First-principles data

Within BEEF-vdW, IrPb₂ (space group Fm3̄m) is found to have an elastic constant C44 of 17.95 GPa, a Poisson's ratio (Hill average) of 0.358, a longitudinal speed of sound in a polycrystal of 2.845 km/s, a transverse speed of sound in a polycrystal of 1.337 km/s and an elastic Debye temperature of 151.6 K.
Within PET-OMat-S (machine-learned potential), Zr₂Ta₂NbCo (space group C2/m) is found to have an energy of formation of -0.09 eV per atom.
BaHfPb₂O₆ (space group F4̄3m) was studied in GAM (remark: doubtful), where its hole mass (harmonic mean over directions) equals 1.650 m_e.
Ti₃CrC₄ (space group Cmmm) was studied in OFR2, where its density of states within about 0.2 eV of the Fermi level equals 0.306 states/eV per atom, its spin polarisation near the Fermi level equals 45.16 % and its largest spin moment on one atom equals 1.747 μB.
Within DFT-r2SCAN, IrCu (space group Pm3̄m) is found to have an energy of formation of 0.28 eV per atom.
Cs2LaInI6 (space group P4/mmm) was studied in r2SCAN+D3(BJ) (remark: doubtful: it includes the strain energy of another functional's geometry), where its energy of formation equals -1.67 eV per atom.
Within DFT-r2SCAN, Sr₄MgZnSb₄ (space group Cm) is found to have a mean electron mass of 0.30 electron masses.
Cs2LiOsC6N6 (space group Fm-3m) was studied in DFT-r2SCAN, where its net moment equals 0.06 μB per atom.
Within r2SCAN+D3(BJ), Mo4S5Se2Te (space group P3m1) is found to have an energy of formation of -0.85 eV per atom.
Fe₄NiGa₂ (space group R3̄m) (-0.75% equibiaxial strain in (0001)) was studied in PET-OMat-S (machine-learned potential), where its volume equals 11.9 Å³ per atom.
Within DFT-r2SCAN, Ti₈MoWIr₆ (space group I4/mmm) is found to have a volume of 15.1 Å³ per atom.
In the lab, CsH (Fm-3m) shows a band gap of 4.4 eV (at zero pressure). CsH (space group Pm-3m) was studied in DFT-HSE06, where its computed smallest direct gap equals 3.624 eV.
Ag5S2Cl (space group C2/m) was studied in PET-OMat-S (machine-learned potential), where its energy of formation equals -0.17 eV per atom.
Lu₂ZrTaN₄ (space group P2/m) was studied in SevenNet-0 (machine-learned potential) (remark: without LO-TO splitting), where its top optical phonon equals 530 cm⁻¹.
Within DFT-r2SCAN, CeMnNiGe₂ (space group I4̄m2) is found to have a net moment of 0.98 μB per atom.
Pb₂TiTaO₆ (space group P4/mmm) was studied in TPSS (remark: doubtful: it includes the strain energy of another functional's geometry), where its energy of formation equals -2.28 eV per atom.
Within DFT-PBEsol, GaBN₂ (space group R3m) is found to have a computed band gap of 2.76 eV.
Within MGGAC, H₂VO₃ (space group C2/c) (magnetic moments reversed on every other (001) plane) is found to have a computed smallest direct gap of 1.547 eV.
RuNiCu₃Al₅ (space group P4mm) was studied in DFT-r2SCAN (remark: without LO-TO splitting), where its top optical phonon equals 401 cm⁻¹.
SrCu2SiSe4 (space group I222) was studied in evGW@r2SCAN, where its onset of strong absorption (10 per μm) equals 3.095 eV, its reflectance at 589 nm equals 21.81 %, its refractive index at 589 nm equals 2.752, its extinction coefficient at 589 nm equals 0.032, its refractive index at 193 nm equals 2.522 and its extinction coefficient at 193 nm equals 1.766.
CaCdSn (space group P63/mmc) was studied in SevenNet-0 (machine-learned potential), where its lowest optical phonon at the zone centre (negative if imaginary) equals -65.69 cm⁻¹.
Within PET-OMat-S (machine-learned potential), Mg₄Au₃In (space group P4/mmm) is found to have a shear modulus (Hill average) of 24.15 GPa, a Young's modulus (Hill average) of 64.87 GPa, an elastic constant C11 of 115.9 GPa, an elastic constant C12 of 31.66 GPa, an elastic constant C13 of 62.75 GPa and an elastic constant C33 of 76.70 GPa.
Within MACE-MPA-0 (machine-learned potential), Mn₆ZnSiN₂ (space group P4/mmm) is found to have an elastic constant C44 of 64.99 GPa, a Poisson's ratio (Hill average) of 0.275, a longitudinal speed of sound in a polycrystal of 5.958 km/s, a transverse speed of sound in a polycrystal of 3.317 km/s and an elastic Debye temperature of 497.9 K.
SrPb₄Te₂Se₃ (space group Cm) was studied in DFT-HSE06, where its density equals 7.309 g/cm³, its mean distance to the nearest neighbour equals 3.094 Å, its lattice constant a equals 14.16 Å, its lattice constant b equals 6.380 Å, its lattice constant c equals 10.01 Å and its β of the conventional cell equals 135.0 °.